First-principles data

With DFT-r2SCAN, we obtain for AuPd14Sc in P4/mmm, tetragonal a mean Bader basin volume V_Bader of Sc of 9.7 Å³, a mean Bader basin volume V_Bader of Pd of 15.5 Å³ and a mean Bader basin volume V_Bader of Au of 17.0 Å³.

With DFT-r2SCAN, we obtain for Mn2Ce3N6 in I4/mmm, tetragonal an enthalpy of formation of -1.3 eV/atom.

Calculations on LaYAuSi3 in Fmmm with DFT-r2SCAN yield an electron occupation of the 5d subshell per lanthanum atom of 2.4, a band center ε_5d − EF of occupied La states of -2.69 eV, an electron occupation of the 4f subshell per lanthanum atom of 0.2, a band center ε_4f − EF of occupied La states of -2.27 eV, an electron occupation of the 4d subshell per yttrium atom of 2.1 and a band center ε_4d − EF of occupied Y states of -2.47 eV.

With DFT-r2SCAN, we obtain for rock-salt BaO in Fm-3m a mean Bader basin volume V_Bader of Ba of 25.0 Å³ and a mean Bader basin volume V_Bader of O of 17.6 Å³.

With DFT-r2SCAN, we obtain for Mg5Au2Ga in Pbam an average Bader charge of Mg of 1.53 e, an average Bader charge of Au of -2.70 e and an average Bader charge of Ga of -2.26 e.

Calculations on LiTlSnBr6 in P-31c with r²SCAN+rVV10 yield a conduction-band effective mass of 1.30 m_e.

With DFT-r2SCAN, we obtain for CaTeO4 in P2/c, monoclinic an electron occupation of the 5s subshell per tellurium atom of 0.7, a band center ε_5s − E_VBM of occupied Te states of -9.42 eV, an electron occupation of the 5p subshell per tellurium atom of 1.3, a band center ε_5p − E_VBM of occupied Te states of -5.22 eV, an electron occupation of the 2p subshell per oxygen atom of 5.1 and a band center ε_2p − E_VBM of occupied O states of -2.22 eV.

With DFT-r2SCAN, we obtain for Zn11ScGe in C2/m, monoclinic a 450 nm reflectance of 70 %, a 550 nm reflectance of 69 %, a 633 nm reflectance of 69 % and a 650 nm reflectance of 68 %.